First-principles data

## W (space group Im-3m), freestanding 0.61-nm-diameter nanowire oriented along the [111] direction, 5 atoms/cell
r²SCAN results
average bond length change upon relaxation from the ideal cut: -4.6 %
largest center-to-center distance between atoms across the nanowire: 4.7 Å

## Mo (space group Im-3m), freestanding 1.04-nm-diameter nanowire oriented along the [110] direction, 24 atoms/cell
r²SCAN results
remark: magnetic here, unlike the bulk, perhaps spuriously
average bond length change upon relaxation from the ideal cut: -2.5 %
largest center-to-center distance between atoms across the nanowire: 9.4 Å

## AlPt (space group P2_13), freestanding 0.95-nm-diameter nanowire oriented along the [110] direction, wire stoichiometry Al17Pt17, 34 atoms in the 1D unit cell
r²SCAN results
remark: partly reconstructed from the ideal cut
average bond length change upon relaxation from the ideal cut: -1.3 %
largest center-to-center distance between atoms across the nanowire: 8.6 Å

## RuSi (space group Pm-3m), free-standing 0.56 nm diameter [111] nanowire, 10 atoms per repeat, as Ru5Si5
r²SCAN results
remark: magnetic here, unlike the bulk, perhaps spuriously
average bond length change upon relaxation from the ideal cut: -1.2 %
largest center-to-center distance between atoms across the nanowire: 4.5 Å

## Au (space group Fm-3m), freestanding 0.56-nm-diameter nanowire oriented along the [111] direction, 10 atoms/cell
r²SCAN results
remark: partly reconstructed from the ideal cut
average bond length change upon relaxation from the ideal cut: -1.4 %
largest center-to-center distance between atoms across the nanowire: 4.4 Å

## TaP (space group I4_1md), freestanding 0.92-nm-diameter nanowire oriented along the [110] direction, wire stoichiometry Ta10P10, 20 atoms in the 1D unit cell
r²SCAN results
average bond length change upon relaxation from the ideal cut: 0.3 %
largest center-to-center distance between atoms across the nanowire: 7.8 Å

## CoSi (space group P2_13), freestanding 0.98-nm-diameter nanowire oriented along the [111] direction, wire stoichiometry Co27Si27, 54 atoms in the 1D unit cell
r²SCAN results
remark: partly reconstructed from the ideal cut; magnetic here, unlike the bulk, perhaps spuriously
average bond length change upon relaxation from the ideal cut: -1.0 %
largest center-to-center distance between atoms across the nanowire: 9.3 Å

## MoP (space group P-6m2), freestanding 1.18-nm-diameter nanowire oriented along the [0001] direction, wire stoichiometry Mo12P12, 24 atoms in the 1D unit cell
r²SCAN results
average bond length change upon relaxation from the ideal cut: -1.2 %
largest center-to-center distance between atoms across the nanowire: 9.7 Å

## Ru2Si (space group Pnma), freestanding 0.45-nm-diameter nanowire oriented along the [001] direction, wire stoichiometry Ru6Si3, 9 atoms in the 1D unit cell
r²SCAN results
remark: partly reconstructed from the ideal cut; magnetic here, unlike the bulk, perhaps spuriously
average bond length change upon relaxation from the ideal cut: -5.4 %
largest center-to-center distance between atoms across the nanowire: 2.8 Å

## TiN (space group Fm-3m), free-standing 0.98 nm diameter [110] nanowire, 24 atoms per repeat, as Ti12N12
r²SCAN results
remark: magnetic here, unlike the bulk, perhaps spuriously
average bond length change upon relaxation from the ideal cut: -1.8 %
largest center-to-center distance between atoms across the nanowire: 9.0 Å

## Ir (space group Fm-3m), freestanding 0.84-nm-diameter nanowire oriented along the [100] direction, 15 atoms/cell
r²SCAN results
remark: the relaxation wasn't fully converged; magnetic here, unlike the bulk, perhaps spuriously
average bond length change upon relaxation from the ideal cut: -2.3 %
largest center-to-center distance between atoms across the nanowire: 7.8 Å

## ScAl3 (space group Pm-3m), freestanding 0.92-nm-diameter nanowire oriented along the [100] direction, wire stoichiometry Al12Sc4, 16 atoms in the 1D unit cell
r²SCAN results
average bond length change upon relaxation from the ideal cut: -0.9 %
largest center-to-center distance between atoms across the nanowire: 8.3 Å

## AlRu (space group Pm-3m), freestanding 1.52-nm-diameter nanowire oriented along the [110] direction, wire stoichiometry Al29Ru29, 58 atoms in the 1D unit cell
r²SCAN results
remark: magnetic here, unlike the bulk, perhaps spuriously
average bond length change upon relaxation from the ideal cut: -1.0 %
largest center-to-center distance between atoms across the nanowire: 14.2 Å

## NbAs (space group I41md), free-standing 0.96 nm diameter [110] nanowire, 20 atoms per repeat, as Nb10As10
r²SCAN results
remark: partly reconstructed from the ideal cut
average bond length change upon relaxation from the ideal cut: 0.6 %
largest center-to-center distance between atoms across the nanowire: 8.0 Å

## Ru (space group P6_3/mmc), freestanding 0.99-nm-diameter nanowire oriented along the [0001] direction, 24 atoms/cell
r²SCAN results
remark: magnetic here, unlike the bulk, perhaps spuriously
average bond length change upon relaxation from the ideal cut: -1.7 %
largest center-to-center distance between atoms across the nanowire: 8.0 Å

## NbP (space group I4_1md), freestanding 0.66-nm-diameter nanowire oriented along the [110] direction, wire stoichiometry Nb5P5, 10 atoms in the 1D unit cell
r²SCAN results
remark: partly reconstructed from the ideal cut
average bond length change upon relaxation from the ideal cut: 4.6 %
largest center-to-center distance between atoms across the nanowire: 4.8 Å